Computed values

Au2Ba4HfO8Sc2 (#139) by r²SCAN, of the electrons alone, at long wavelengths -> optical anisotropy Δn 0.134, optical refractive index 2.386
O5SiSnSr (#15) by HSE06, of the electrons alone, at long wavelengths -> optical anisotropy Δn 0.044, optical refractive index 1.763
FHfLa2O7Ta (#2) by HSE06, of the electrons alone, at long wavelengths -> optical anisotropy Δn 0.091, optical refractive index 1.955
La3InO6 (P21/c) by r²SCAN, of the electrons alone, at long wavelengths -> optical anisotropy Δn 0.070, optical refractive index 2.096
strontium calcium tungsten oxide (SrCa2WO6) (#146) by HSE06, of the electrons alone, at long wavelengths -> optical anisotropy Δn 0.028, optical refractive index 1.914
NdAsO3 (Pnma) by r²SCAN, of the electrons alone, at long wavelengths -> optical anisotropy Δn 0.100, optical refractive index 2.014